Computed values

MgHfIr4Zn2 [#123]; r²SCAN; volume 14.7 Å³/atom
TiMnAu6 [C2/m]; r²SCAN; site moments (Ti) 0.14 μB; site moments (Mn) 4.35 μB
NH4CuPO4·H2O [#14]; HSE06; calculated band gap 4.25 eV
Ca9Ga10Nb2Si6O42 [#1]; r²SCAN; distance to the next valence band of its spin 0.01 eV; distance to the valence top of the other spin 0.01 eV
Fe5Ni6Ir [Immm]; r²SCAN; volume 11.5 Å³/atom
Cu2PtO4 [#12]; r²SCAN; shear modulus 36.1 GPa; Young's modulus 98.1 GPa; Poisson ratio 0.36; density 8.26 g/cm³; hydrostatic bulk modulus 102 GPa; universal anisotropy index 4.3
GdNi2O4 [#15], 155Gd Mössbauer spectrum; r²SCAN; isomer shift against a source in SmPd3 (Gd) 0.53 mm/s; quadrupole coupling (Gd) -5.88 mm/s; field gradient Vzz (Gd) -13.4 ×10²¹ V/m²; field gradient's asymmetry (Gd) 0.49
SrCaRu2Si4 [#6]; r²SCAN; resistivity times mean free path along worst axis 32.3 ×10⁻¹⁶ Ω m²
Ba3CrO5 [#140]; r²SCAN+U shifted to the HSE06 gap; onset of direct absorption at 1 per μm 3.25 eV; calculated onset above band gap 0.04 eV; onset of direct absorption at 10 per μm 4.01 eV; direct absorption at 589 nm 0.00 per μm; efficiency of an ideal solar cell 0.5 μm thick by direct absorption 2.1 %
Sr3CdIrO6 [#167]; r²SCAN; field gradient Vzz (Sr) -3.66 ×10²¹ V/m²; field gradient's asymmetry (Sr) 0.80; quadrupole coupling size (Sr) 27.0 MHz; highest NQR line (Sr) 4.26 MHz; field gradient Vzz (Cd) -10.5 ×10²¹ V/m²; field gradient's asymmetry (Cd) 0.19
Rh2PdZn3 [Cmmm]; r²SCAN; nearest neighbours (Rh–Zn) 2.58 Å; nearest neighbours (Pd–Zn) 2.60 Å
Ba2Eu2BiSbO [#107]; r²SCAN+rVV10; states at the Fermi level per eV per atom of its element (Ba 5d) 0.028; states at the Fermi level per eV per atom of its element (Eu 5d) 0.026; states at the Fermi level per eV per atom of its element (Eu 4f) 0.22; states at the Fermi level per eV per atom of its element (Bi 6s) 0.00; states at the Fermi level per eV per atom of its element (Bi 6p) 0.005; states at the Fermi level per eV per atom of its element (Sb 5s) 0.00